First-principles data

Task: estimate the r²SCAN+rVV10 result for polar o-HfO2 with 6.25% of the cations replaced by Sc and 1.56% of the O sites left vacant as compensation ((111) film at +1% biaxial strain, one quasi-random Hf30Sc2O63 cell).
Answer: V per cation 33.52 Å^3, d_polar, anion average, referenced to fluorite sites 0.264 Å and σ_in-plane, mean (+ tensile, − compressive) 3.7 GPa

Task: estimate the rev-vdW-DF2 with HSE06 band edges result for B_i in tetragonal TiBaO3 (with the pure elements as reservoirs) (remark: the perfect host is probably unstable at 0 K; a lower state may be missing; not checked against measurements).
Answer: E_form (E_F at midgap) -2.02 eV and equilibrium charge state for a mid-gap Fermi level 3 e

Task: estimate the ωB97M-V/C-PCM//B3LYP-D4 result for the aqueous cleavage of the In-O bond of In(OH)2(H2O)-OIn(OH)2(H2O) (a cluster model of In2O3) by acid hydrolysis with H3O⁺ (3 further explicit waters, etchant at 1 mol/L, hydrolysis) (remark: this method missed its lab check; the change with temperature is unreliable; the metal has fewer neighbors than in many solids, so may react far more easily than its film; the metal may hold too few waters; ωB97M-V's barriers on metals are below measured ones; forms with a further bridge, which can be much lower, were left out).
Answer: base-10 logarithm of the per-bond Eyring rate in s⁻¹ at 80 °C and an etchant concentration of 1 mol L⁻¹ 3.0 and base-10 logarithm of the per-bond Eyring rate in s⁻¹ at 160 °C and an etchant concentration of 1 mol L⁻¹ 4.7

Q: What does r²SCAN+rVV10 give for the reaction HfCl4 → HfCl3* + Cl* at a full inhibitor layer of aniline (bound by aniline → C6H6N* + ½ H2; 4.3 per nm²) on pristine (110) surface of NiAl (0.92 nm² cell) (remark: the inhibitors move aside, over an unknown barrier)?
A: The Bader partial charge on the reacting Ni atom in the transition-state structure is -1.41 e, the Bader partial charge on the reacting Hf atom in the transition-state structure is 2.32 e and the Bader partial charge on the reacting Cl atom in the transition-state structure is -0.79 e.

Q: What does ωB97M-V//ωB97X-D3(BJ) give for the gas-phase dissociation AlCl2(NEtMe)⁺ → AlCl2 + NEtMe⁺ (rearranged) (remark: not checked against measurements)?
A: The dissociation energy D_0 is 0.93 eV.

Q: What does DFT-r2SCAN give for fluorine incorporated in place of oxygen in an amorphous In-Zn-O network (In-to-Zn ratio of 1 to 5) (charge +1, as a fluoride ion, with F bonded to Zn at 2.02 Å, Zn at 2.02 Å, Zn at 2.26 Å, Zn at 2.27 Å) (remark: a learned potential made the glass)?
A: The highest harmonic frequency from a partial Hessian of the defect atoms only is 360 cm⁻¹ and the net Bader charge of that fluorine atom is -0.80 e.

Q: What does ωB97M-V/SMD//B3LYP-D4 give for the Ge(OH)3-OSiH3 + HF + H3O⁺ reaction (aqueous, Ge-O cleavage, SiGe oxide cluster model) (3 further explicit waters, etchant at 1 mol/L, its parts already together, associative path) (remark: this method missed its lab check; in ωB97M-V/SMD it lies below a neighboring minimum, so is no barrier from that side)?
A: The G_rel of the 2nd TS (H transfer, 25 °C, reference: reactants at infinite separation) is 21.3 kJ/mol.

Q: What does RPBE give for β1-Ni3Si?
A: The a-axis lattice constant is 3.5339 Å.
When it is measured, a = 3.505 Å (β1, L1_2, phase stable below 1040 C).

Task: estimate the DFT-r2SCAN result for the 90° Lomer dislocation in cubic CdTe (space group F-43m) (Burgers vector 1/2⟨110⟩, line along ⟨110⟩, glide plane (001), lowest core structure found, dipole array with cores 23 Å apart) (remark: not checked against measurements; the cell has little or no gap, so it may not be converged; microscopy shows another core structure; the crystal between the cell's cores is strongly sheared).
Answer: shortest Cd–Te bond at the Te dislocation core 2.72 Å, length of the most extended cadmium–tellurium bond at the tellurium core 3.03 Å and d_Te-Te (Te core) 2.84 Å

Task: estimate the r²SCAN-D4//PBE0-D3(BJ) result for the gas-phase reaction Al(CH3)BrCl → AlBr + CH3Cl (remark: the same calculation in ωB97M-V missed its lab check on main-group barriers; the program warned about an electronic state).
Answer: Eyring activation enthalpy at 298 K (single step) 411.8 kJ/mol

Task: estimate the RPBE + defect scattering theory result for Pt_Cu in tetragonal Al2Cu (space group I4/mcm) (remark: not checked against measurements).
Answer: Δρ_0,avg/c in the dilute limit 1.89 μΩ cm per at.%

Q: What does ωB97M-V//ωB97X-D3(BJ) give for the gas-phase dissociation InMe(NH2)⁻ → In(NH2) + CH3⁻ (remark: not checked against measurements; a structure keeps a stray imaginary mode)?
A: The dissociation energy D_0 is 2.25 eV.